{"formula": "acac ligand detachment from Rh(acac)3* to give Rh(acac)2* + acac* on Rh(111) with Al preadsorbed at 11.4 × 10¹⁴ atoms/cm²", "case": "1.57 nm² cell, acac: acetylacetonate", "xc": "harmonic transition-state theory on r2SCAN+rVV10//rev-vdW-DF2", "remark": "the same calculation in rev-vdW-DF2 missed its lab check on clean surfaces' barriers; the surface itself rearranges; the layer has a lower arrangement that the search missed; the barrier may be far too high, as the path may not begin at the reactant's lowest pose; the search may have missed a lower arrangement of the layer; the path may rise further; only an estimate, as no saddle converged; the slab's lower magnetic state isn't used; may be too fast, as any rise to the separated fragments isn't counted; further bonds break past the saddle", "log10 of the forward rate constant in s⁻¹ (200 °C)": -24.5, "log10 of the forward rate constant in s⁻¹ (300 °C)": -17.4, "log10 of the forward rate constant in s⁻¹ (400 °C)": -12.4}
{"formula": "monoclinic HfO2", "case": "indium-tantalum pair (In(Hf)–Ta(Hf)), charge +1, spin 1/2, about C1 symmetry, nucleus: Hf with 7 O at 2.03 to 2.20 Å, 2.14 Å from the atom with the most spin", "xc": "PBEsol on HSE06 geometries", "remark": "the isotropic part lacks core polarization", "isotropic ¹⁷⁷Hf hyperfine coupling a [MHz]": -13.0, "axial ¹⁷⁷Hf hyperfine coupling b (A∥ = a + 2b) [MHz]": -0.38}
{"formula": "SiC", "sg": "F-43m", "case": "in shear on (001) along [100], other stresses relaxed", "xc": "r²SCAN", "distance between the Si-C neighbours that the load stretches most (at 35.9% shear strain) [Å]": 2.088}
{"formula": "amorphous In-Ga mixed oxide with a molar In-to-Ga ratio of 3:1", "case": "O atom (bonded to 4 In; 2.83 Å from the defect) at interstitial H (charge -1; as a hydroxyl; nearest metals Ga at 2.3 Å, In at 2.7 Å, In at 2.8 Å, In at 2.9 Å and In at 3.1 Å)", "xc": "r²SCAN", "remark": "not checked against measurements; a learned potential made the glass; metals trap two of the electrons, and in HSE06 such forms are almost never as stable as charge +1; includes a lasting rearrangement of the glass; without the cell's charged background, about 0.2 eV higher per unit of positive charge; with the core hole its sign may differ", "initial-state O 1s binding-energy shift (relative to its element's mean in the defect-free film) [eV]": 0.24, "initial-state O 1s binding-energy shift (relative to the same atom without the defect) [eV]": -0.14}
{"formula": "low-density non-crystalline InGaZnO4 (mass density 4.75 g/cm³)", "case": "O atom (bonded to 2 Ga and 1 Zn; 3.60 Å from the defect) at an O vacancy (charge +2; the missing O was bonded to 1 In and 3 Zn; nearest metals Zn at 2.0 Å, Zn at 2.5 Å, In at 2.5 Å, Zn at 2.9 Å and Zn at 3.2 Å)", "xc": "r²SCAN", "remark": "not checked against measurements; a learned potential made the glass; without the cell's charged background, about 0.2 eV higher per unit of positive charge; with the core hole its sign may differ", "initial-state O 1s binding-energy shift (relative to its element's mean in the defect-free film) [eV]": 0.11, "initial-state O 1s binding-energy shift (relative to the same atom without the defect) [eV]": -0.09}
{"formula": "hydroxylated α-Al2O3(0001) with a bridging OH density of 15.3 nm⁻²", "case": "band of the C-C stretch of CH2 bonded to two C (mixed with the bend of CH bonded to two C and Ru; one mode per cell) at the reacting site after the step Ru(chd)(CO)3 → Ru(chd)(CO)2* + CO (chd = 1,3-cyclohexadiene), cell area 1.4 nm²", "xc": "rev-vdW-DF2", "remark": "not checked against measurements; the product may have lower forms", "infrared intensity (per cell, field normal to the surface) [km/mol]": 0.0}
{"formula": "fluorinated rutile SnO2(110), with 9.3 F per nm²", "case": "ligand transfer F* + Si(CH3)4 → CH3* + SiF(CH3)3, which hands CH3 to a top Sn atom (originally bonded to 5 O and 1 F), 1.29 nm² cell", "xc": "HSE06-D3(BJ)//r2SCAN+rVV10", "remark": "not checked against measurements; sensitive to the slab's thickness", "adsorption energy before reaction (negative if bound) [eV]": -0.49, "reaction energy (from the separated reactants to the adsorbed products, before desorption) [eV]": -0.82, "reaction energy (from the separated reactants to the separated products, in the surface's lowest form found) [eV]": -1.21}
{"formula": "α-quartz SiO2(0001) with 9.7 geminal silanols per nm², after replacing 9.7 OH per nm² by Cl", "case": "reaction OH(surface) + HCl(g) → Cl(surface) + H2O(g), 1.44 nm² cell", "xc": "HSE06//r2SCAN+rVV10", "remark": "not checked against measurements; a rebuilt layer, which a real surface needn't reach", "mean reaction energy (from zero up to this coverage) [eV]": 0.45, "mean reaction energy (from 6.3 per nm² up to this coverage) [eV]": 0.46}
{"formula": "the reactant complex of the gas-phase protolysis AlF3 + CH3C(O)OH → Al(CH3C(O)O)F2 + HF", "case": "singlet", "xc": "ωB97X-D3(BJ)", "entropy at 298 K and 1 bar relative to the separated reactants [J/(mol K)]": -163.9, "total Hirshfeld charge on the first reactant's atoms [e]": -0.27}
{"formula": "one Ca atom on free-standing monolayer 1H-MoSe2 with one Mo vacancy", "xc": "HSE06+rVV10 on r2SCAN+rVV10 geometries", "remark": "not checked against measurements; a trap on the path costs more to leave; leaving the opening costs more", "barrier to pass through the sheet from where it lands [eV]": 0.14}
{"formula": "monoclinic ZrO2", "sg": "P2_1/c", "case": "carbon-hafnium pair (C(O)–Hf(Zr)), charge +1, spin 1/2, on the O site with 3 Zr at a mean 2.09 Å, about C1 symmetry, nucleus: Zr with 7 O at 2.04 to 2.29 Å, 3.15 Å from the atom with the most spin", "xc": "DD-PBE0 on HSE06 geometries", "remark": "the isotropic part lacks core polarization", "axial ⁹¹Zr hyperfine coupling b (A∥ = a + 2b) [MHz]": -2.13}
{"formula": "abstraction SnCl2(g) + SiCl3(g) → SnCl(g) + SiCl4(g)", "xc": "transition-state theory with Eckart tunneling on ωB97M-V//ωB97X-D3(BJ)", "remark": "overstated, as the saddle lies below the reactants", "log10 of the rate constant in cm³ molecule⁻¹ s⁻¹ (100 °C, high-pressure limit)": -11.6, "log10 of the rate constant in cm³ molecule⁻¹ s⁻¹ (200 °C, high-pressure limit)": -12.3, "log10 of the rate constant in cm³ molecule⁻¹ s⁻¹ (300 °C, high-pressure limit)": -12.8, "log10 of the rate constant in cm³ molecule⁻¹ s⁻¹ (400 °C, high-pressure limit)": -13.2}